Task: estimate the PET-OMat-S (machine-learned potential) result for Pb₄ZnSe₄Te in I4mm, tetragonal (remark: without LO-TO splitting).
Answer: highest optical phonon frequency at Γ 207 1/cm

Q: What does rev-vdW-DF2 give for SnHfSe₄ in P3̄m1, trigonal (-1% biaxial strain in the (0001) plane) (remark: without LO-TO splitting)?
A: The highest optical phonon frequency at Γ is 257 1/cm.